| compound | space group | functional | calculated energy gap [eV] |
|---|---|---|---|
| NRe₂W | P-6m2, No. 187 | r2SCAN meta-GGA | 0.00 |